{"compound": "the gas-phase insertion TiBr4 + SiHCl → Ti(SiHBrCl)Br3", "method": "ωB97X-D3(BJ)", "Ti Hirshfeld charge (product) [e]": 0.27, "Si Hirshfeld charge (product) [e]": 0.19}